At the ωB97X-D3(BJ) level, the transition state of the gas-phase reaction CoCp(CO)2 + Si(CH3)(OSiH3)3 → Co(CH3)(CO)2 + Si(OSiH3)3(cyclo[CHCHCHCHCH]) (singlet path, step 2 of 2; second reactant: a molecular model of a methyl; surface modeled: a low-k organosilicate) shows a Co-C distance (bond that the reaction breaks) of 2.04 Å, a Co-C Mayer bond order (bond that the reaction breaks) of 0.57, a Si-C distance (bond that the reaction breaks) of 3.06 Å, a Si-C Mayer bond order (bond that the reaction breaks) of 0.03, a Co-C distance (bond that the reaction forms) of 1.97 Å and a Co-C Mayer bond order (bond that the reaction forms) of 0.97.
According to HSE, interstitial N in a heterostructure of monoclinic ZrO2(010) between TiN(001) electrodes (2.0 Å from the electrode's outer plane at interface 1, 9.2×10¹³ per cm²) (remark: one site in one model; the defect moves or rebonds away from this site; not checked against measurements) has a formation energy at the electrode's Fermi level (against N2 molecules) of -2.59 eV.
At the LDA level, hexagonal Al0.67Sc0.33N (layered, basal planes fixed flat) with 12.5% Be cation-site occupancy and a compensating N-site vacancy fraction of 4.17% (stress-free, one quasi-random Al26Sc16Be6N46 cell) (remark: not checked against measurements) shows a lattice constant a of 3.384 Å and a lattice constant c of 4.237 Å.
At the PBE0-D3(BJ)//ωB97X-D3(BJ) level, I atom loss from gaseous GeBr2I2 to form GeBr2I (remark: not checked against measurements) shows a bond dissociation energy at 0 K of 2.36 eV.
At the ωB97M-V//ωB97X-D3(BJ) level, gaseous Ru(CO)(N2) (name: carbonyl(dinitrogen)ruthenium) shows a Ru 5s share of the extra electron's orbital in the relaxed anion of 56 %, a Ru 4d share of the extra electron's orbital in the relaxed anion of 41 % and a root-mean-square radius of the extra electron's orbital in the relaxed anion of 2.0 Å.
At the HSE06 on r2SCAN geometries level, an O atom (bonded to 3 In; 3.77 Å from the defect) at an O vacancy (charge 0; the missing O was bonded to 4 In; nearest metals In at 1.7 Å, In at 2.2 Å, In at 2.3 Å, In at 2.6 Å and Zn at 3.1 Å) in a-In-Zn-O (cation ratio In:Zn = 1:1) (remark: such values missed their lab check; a learned potential made the glass; includes a lasting rearrangement of the glass) shows a quadrupole coupling C_Q of ¹⁷O of 5.80 MHz.
According to r2SCAN molecular dynamics, a recoiling Ge atom in SiGe (F-43m) (bonded to 4 Si, 144-atom cell at 0 K, kicked along [-0.08 -1 -0.75], 33° from pointing at a bonded neighbour, on a line that passes 0.6 Å from the Ge atom 3.9 Å ahead, one trajectory after a recoil of 17.2 eV) has a potential energy over the perfect crystal's (at 6.34 fs) of 1.21 eV, a potential energy over the perfect crystal's (at 8.07 fs) of 1.93 eV, a potential energy over the perfect crystal's (at 11.67 fs) of 3.56 eV, a potential energy over the perfect crystal's (at 17.68 fs) of 4.66 eV, a potential energy over the perfect crystal's (at 26.45 fs) of 4.96 eV and a potential energy over the perfect crystal's (at 39.77 fs) of 7.91 eV.
At the B2GP-PLYP-D3(BJ)//ωB97X-D3(BJ) level, vapor-phase Si(SH)3 splitting into neutral Si(SH)2 and SH fragments (remark: not checked against measurements) shows a bond dissociation energy at 0 K of 1.94 eV.
At the ωB97M-V//ωB97X-D3(BJ) level, gaseous V(O)H3 (name: trihydridooxovanadium) (remark: spin-contaminated; lacks the spin-orbit correction) shows a change in the cation's energy on relaxing from the neutral's geometry (the cation is rearranged) of -5.04 eV.
According to HSE, arsenic on the silicon site (As_{Si}) in α-quartz silica (P3221) (net spin 0 μB at charge +1 and 1 μB at charge 0) (remark: one charge is never the lowest (negative U); such energies were too low in their lab check) has a vertical emission energy if radiative (electron capture at charge +1) of 0.97 eV, a vertical photoionization energy (electron release from charge 0) of 6.21 eV, a vertical emission energy if radiative (hole capture at charge 0) of 1.62 eV and a vertical photoionization energy (hole release from charge +1) of 6.85 eV.
At the rev-vdW-DF2//PBE0-D3(BJ) level, the gas-phase reaction Nb((CH3)3CN)(N(CH3)2)3 → Nb(N(CH3)2)3 + (CH3)3CN (remark: not checked against measurements; a species has a lower, rearranged form) shows a reaction enthalpy at 298 K of 563.6 kJ/mol.
At the harmonic transition-state theory on optB88-vdW//rev-vdW-DF2 level, the reaction cyclo[C(CH3)CH2CH2CHCHCH]* → cyclo[C(CH3)CH2CHCHCHCH]* + H* on Mo(110) (remark: the same calculation in rev-vdW-DF2 missed its lab check on barriers) shows a log10 of the forward rate constant in s⁻¹ (200 °C) of 11.5, a log10 of the forward rate constant in s⁻¹ (300 °C) of 11.9, a log10 of the forward rate constant in s⁻¹ (400 °C) of 12.1, a log10 of the backward rate constant in s⁻¹ (300 °C, per site at unit coverages) of 5.8 and a log10 of the reaction probability per collision from the gas (300 °C) of 0.0.